Computed values

Compound  Symmetry  Case  Functional  Remark  Result
Li8Ag  I4/mmm  -  PBEsol  -  DOS within ~0.2 eV of E_F 0.460 states/eV per atom
TaN  P6_3/mmc  -  LAK  -  DOS within ~0.2 eV of E_F 0.134 states/eV per atom
TiZnGa  P6_3/mmc  -  PBEsol+SOC  -  DOS within ~0.2 eV of E_F 0.420 states/eV per atom
Ca5Au4Mg  P4/mmm  -  rSCAN  -  DOS within ~0.2 eV of E_F 0.658 states/eV per atom
TiTa2Ge6  C222  +0.8% uniaxial strain along [001]  PBEsol  -  DOS within ~0.2 eV of E_F 0.273 states/eV per atom; uniaxial tensile stress (negative in compression) 2.862 GPa
BaZrN2  R-3m  -0.8% biaxial strain in the (10-10) plane  r2SCAN  doubtful: the average over energy may be far from the value at the Fermi level itself, and can even change the other way  DOS within ~0.2 eV of E_F 0.078 states/eV per atom
CeCu2BiO2Se2  P4mm  -  MGGAC  -  DOS within ~0.2 eV of E_F 0.694 states/eV per atom; spin polarisation near the Fermi level 97.61 %; max. atomic spin moment m_s 0.993 μ_B
PbTe  Pm-3m  -  r2SCAN  -  DOS within ~0.2 eV of E_F 0.549 states/eV per atom; mean Fermi speed 5.696 10⁵ m/s
Ag3In2  P-3m1  -  MS2  -  DOS within ~0.2 eV of E_F 0.263 states/eV per atom
PdHgCu3  C2/c  -  AM05  -  DOS within ~0.2 eV of E_F 0.305 states/eV per atom
ordered Sn1.5Ge1.5Pb  R3m  -  optB88-vdW  -  DOS within ~0.2 eV of E_F 0.134 states/eV per atom
NaCd4Bi3  P4/mmm  -  PBEsol  -  DOS within ~0.2 eV of E_F 0.407 states/eV per atom; single-crystal elastic constant C11 47.57 GPa; single-crystal elastic constant C12 13.81 GPa; single-crystal elastic constant C13 28.48 GPa; single-crystal elastic constant C33 68.73 GPa; single-crystal elastic constant C44 -7.37 GPa
Au2PBi  I-42d  -  LDA  -  DOS within ~0.2 eV of E_F 0.498 states/eV per atom
SrBa3Au4  P3m1  -  MS-PBEl  -  DOS within ~0.2 eV of E_F 0.620 states/eV per atom
SrMoF6  Fm-3m  -  LDA  -  DOS within ~0.2 eV of E_F 0.953 states/eV per atom; spin polarisation near the Fermi level 100 %; max. atomic spin moment m_s 1.040 μ_B
Ba5Mg  P-62m  -  r2SCAN+SOC  -  DOS within ~0.2 eV of E_F 1.312 states/eV per atom; relative energy E_rel (reference: C2/m structure) 52.37 meV/atom
ZrMnIr  Imma  -  r2SCAN  -  DOS within ~0.2 eV of E_F 0.822 states/eV per atom; max. atomic spin moment m_s 3.027 μ_B
LaAgIn5  P4/mmm  -  r2SCAN  -  DOS within ~0.2 eV of E_F 0.412 states/eV per atom
La2Ir4GeSi3  P-4m2  -  LDA  doubtful  DOS within ~0.2 eV of E_F 0.567 states/eV per atom
Pt3Fe4  R3  -  r2SCAN  -  DOS within ~0.2 eV of E_F 0.610 states/eV per atom; spin polarisation near the Fermi level -53.91 %; polycrystalline shear modulus in the Voigt-Reuss-Hill approximation 33.49 GPa; modulus of elasticity (Hill average) 95.23 GPa; single-crystal elastic constant C11 278.7 GPa; single-crystal elastic constant C12 214.0 GPa
Mo3Cu  Pm-3n  -  r2SCAN  -  DOS within ~0.2 eV of E_F 0.724 states/eV per atom
Mo3Cr2  P4/mmm  -1.2% uniaxial strain along [001]  r2SCAN  -  DOS within ~0.2 eV of E_F 0.554 states/eV per atom; energy relative to the unstrained structure 2.498 meV/atom; uniaxial tensile stress (negative in compression) -5.071 GPa
La4Pt3Au  Pmm2  -  HSE12s  -  DOS within ~0.2 eV of E_F 0.630 states/eV per atom
Ca2Ni4AgAs3  P-4m2  -  PBEsol  -  DOS within ~0.2 eV of E_F 0.537 states/eV per atom; polycrystalline shear modulus in the Voigt-Reuss-Hill approximation 35.85 GPa; modulus of elasticity (Hill average) 97.32 GPa; single-crystal elastic constant C11 170.4 GPa; single-crystal elastic constant C12 58.63 GPa; single-crystal elastic constant C13 103.5 GPa